{"formula": "platinum cobaltate delafossite", "xc": "r2SCAN+U", "principal component of the electric field gradient at the cobalt site [×10²¹ V/m²]": 1.34, "EFG asymmetry parameter η at the Co site": 0.00, "Co quadrupolar coupling constant C_Q (absolute value) [MHz]": 13.6, "highest nuclear quadrupole resonance frequency of cobalt [MHz]": 2.92, "principal component of the electric field gradient at the oxygen site [×10²¹ V/m²]": 4.86, "EFG asymmetry parameter η at the O site": 0.00}